DFT results

Compound & Symmetry & Case & Theory & Remark & Result & experiment \\
\hline
AuCoIn$_2$ & P3m1 & - & PBEsol & doubtful & avg. Fermi velocity v$_F$ 2.767 10⁵ m/s & - \\
Sr$_3$Ta$_2$TiO$_9$ & P$\bar{3}$m1 & - & SevenNet-l3i5 (machine-learned potential) & - & softest optical mode frequency at q = 0 (negative if unstable) 77.88 1/cm & - \\
Li$_2$MgSnTe$_4$ & I$\bar{4}$ & - & HSE06 & doubtful & effective mass of electrons 0.46 mₑ & - \\
C$_{14}$H$_{12}$O$_8$S$_4$ & P$\bar{1}$ & +3.6% uniaxial strain along [100], other dimensions held & r2SCAN+D3(BJ) & - & avg. NN distance r$_{NN}$ 1.250 Å; d$_{min}$(H–first shell) 1.086 Å; longest H–neighbour distance in the first coordination sphere 1.090 Å & - \\
VTa5C6 & C2/m & on the lattice of VZr5C6 & PBEsol & - & computed bandgap energy 0.0 eV & - \\
PdTeI$_2$ & P2$_1$/m & - & r2SCAN+D3(BJ) & doubtful: this method may have relaxed the cell to another structure than the given one & d$_{min}$(Pd–first shell) 2.608 Å; longest Pd–neighbour distance in the first coordination sphere 2.843 Å & - \\
NpCuSbO & P4/nmm & - & MACE-MPA-0 (machine-learned potential) & without LO-TO splitting & maximum zone-center phonon frequency (no LO-TO splitting) 382 1/cm & - \\
O7 Pb1 Pr2 Sc2 & I4/mmm, no. 139 & - & GAM & - & electronic DOS in a window of about ±0.4 eV centered on the Fermi energy 0.997 states/eV per atom; spin polarization ratio near the Fermi energy 100 %; max. atomic spin moment m$_s$ 1.987 μB & - \\
Ba$_2$SO & C2/m & P2/m order with 25% unlike pairs & PBEsol & doubtful: a label or description may not fit the structure that was computed & ΔE vs. Pnnm order -25.70 meV/atom & - \\
CoNiCu & I4mm & - & MACE-MPA-0 (machine-learned potential) & - & elastic Debye temperature θ$_D$ 440.6 K & - \\
Sc4CP2 & I4/mmm & - & PET-OMat-S (machine-learned potential) & - & softest optical mode frequency at q = 0 (negative if unstable) 98.14 1/cm & - \\
Zr$_2$Co$_2$Li & Immm & -2% uniaxial strain along [010] & PET-OMat-S (machine-learned potential) & - & strain energy 2.056 meV/atom; σ (uniaxial, tension positive) -2.139 GPa & - \\
CO$_2$-III & Cmce & - & PBEsol+D3 & - & formation energy -1.2 eV atom⁻¹ & - \\
V2OH2F2 & C2/c & +3.6% shear strain between [010] and [001] & r2SCAN & doubtful & harmonic mean of the directional hole effective masses 4.507 mₑ & - \\
C$_{14}$H$_{18}$Ag$_2$Cl$_4$P$_2$ & C2/m & - & HSE06+D3(BJ) & - & computed lowest direct bandgap 0.931 eV & - \\
Ti$_2$CoPd & P4/mmm & - & EAM (force field) & - & second-order elastic constant C$_{44}$ 79.52 GPa; ν$_H$ 0.377; longitudinal sound speed in the polycrystalline material 5.117 km/s; shear sound speed (polycrystalline) 2.276 km/s; elastic Debye temperature θ$_D$ 307.4 K & - \\
ordered CuIn$_{0.5}$Al$_{0.5}$Se$_2$ & Fmm2 & - & r2SCAN0 & - & median photon energy hν for optical transitions 6.771 eV & - \\
InB$_4$P$_4$Sb & R3m & - & TASK & - & electronic DOS in a window of about ±0.2 eV centered on the Fermi energy 0.141 states/eV per atom & - \\
Nb2O5 & P-1 & at 4 GPa & HSE06+D3 & - & computed bandgap energy 4.2 eV & Nb2O5 (phase not stated): band gap = 3.4 eV (n-type) \\
Pb$_2$B$_2$SiO$_7$ & P$\bar{4}$2$_1$m & - & vdW-DF3-opt2 & - & computed lowest direct bandgap 3.339 eV & - \\
Re1 S4 Se2 W2 & Cm, no. 8 & - & LDA & - & electronic DOS in a window of about ±0.2 eV centered on the Fermi energy 0.513 states/eV per atom & - \\
La$_3$SnN$_2$ & I4/mmm & at 2 GPa & r2SCAN & - & relative volume variation -2.289 % & - \\
In$_2$BP$_2$As & Cm & - & HSE06 & - & theoretical density 5.016 g/cm^3; avg. NN distance r$_{NN}$ 2.205 Å; lattice parameter a 12.91 Å; unit cell dimension b 3.795 Å; unit-cell edge length c 5.650 Å; ∠(a, c) of the conventional cell 115.5 degrees & - \\
Fe2Pt3Pd7 & C2/m & +5.4% shear strain between [010] and [100] & HSE12s & - & electronic DOS in a window of about ±0.4 eV centered on the Fermi energy 0.474 states/eV per atom; spin polarization ratio near the Fermi energy -50.67 %; max. atomic spin moment m$_s$ 3.992 μB; strain energy 10.39 meV/atom; shearing stress 4.134 GPa & - \\
PtVMoSe6 & Cm & - & rev-vdW-DF2 & - & mean atomic volume 20 Å3/atom & - \\
MgLaIrGe$_2$ & I$\bar{4}$m2 & +3.6% uniaxial strain along [001] & r2SCAN & - & electronic DOS in a window of about ±0.2 eV centered on the Fermi energy 0.435 states/eV per atom; strain energy 10.39 meV/atom; σ (uniaxial, tension positive) 4.564 GPa & - \\
Mn$_3$Pt$_4$In & I4/mmm & - & MACE-MPA-0 (machine-learned potential) & not the ground state & second-order elastic constant C$_{44}$ 91.71 GPa; ν$_H$ 0.366; longitudinal sound speed in the polycrystalline material 4.137 km/s; shear sound speed (polycrystalline) 1.903 km/s; elastic Debye temperature θ$_D$ 255.1 K & - \\
Nb2Re2S5Te3 & P3m1 & - & rev-vdW-DF2 & - & formation energy -0.6 eV atom⁻¹ & - \\
SrMnWO6 & P312 & - & r2SCAN & - & formation energy -2.6 eV atom⁻¹ & - \\
SrBiFeTiO6 & R3 & - & HSE06 & not the ground state & formation energy -2.3 eV atom⁻¹ & - \\
Hf3ZrSb2As2 & P-3m1 & P-3m1 order with 5% unlike pairs & r2SCAN & - & formation energy -1.0 eV atom⁻¹ & - \\
Mn2Co3PtNi2 & Pmm2 & - & HSE06 & doubtful: it relaxed to a cell whose proportions differ from the given one's by over 8% & computed bandgap energy 0.0 eV & - \\